{"formula": "Hf2WIrO8", "sg": "No. 65", "case": "neutral V_Hf, supercell of 24 atoms", "xc": "GAM", "total spin moment ms of the cell [μB]": 2, "maximum local spin moment [μB]": 0.900}
{"formula": "CsCaI3", "sg": "R-3c", "case": "Se substituting for I, 1 in 18", "xc": "mTASK", "total spin moment ms of the cell [μB]": 1, "maximum local spin moment [μB]": 0.555}
{"formula": "In2Ga2P3As", "sg": "No. 42", "case": "neutral As_i, supercell of 32 atoms", "xc": "r2SCAN+D3(BJ)", "total spin moment ms of the cell [μB]": 1, "maximum local spin moment [μB]": 0.181}
{"formula": "Ca2SnO4", "sg": "No. 55", "case": "Be_Sn, sublattice concentration 1/4", "xc": "AM05", "total spin moment ms of the cell [μB]": 1.999, "maximum local spin moment [μB]": 0.441}